First-principles data

An O atom (bonded to 2 Ga and 2 Zn; 3.57 Å from the defect) at interstitial H (charge +1; as a hydroxyl; nearest metals Zn at 2.7 Å, Zn at 2.7 Å, Zn at 2.7 Å, Zn at 3.5 Å and In at 3.8 Å) in low-density amorphous structure of InGaZnO4 at 5.24 grams per cubic centimetre was studied in HSE06 on r²SCAN geometries (remark: such values missed their lab check; a learned potential made the glass), where its ¹⁷O quadrupolar coupling constant C_Q equals -3.22 MHz.